First-principles data

With LAK on r2SCAN geometries, we obtain for an In atom (bonded to 5 O at 2.08 to 2.18 Å) in amorphous InZnO_x (In/Zn = 2/1) (defect-free, quenched sample 6) (remark: such values missed their lab check, which had only other elements; a learned potential made the glass) a quadrupole coupling C_Q of ¹¹⁵In of -135 MHz.

With PBEsol on r2SCAN geometries, we obtain for an extra W atom in amorphous HfAl2O5 (Fermi level at mid-gap) (remark: not checked against measurements; a learned potential made the glass; a higher charge may be more stable) a most stable charge state of 4 e.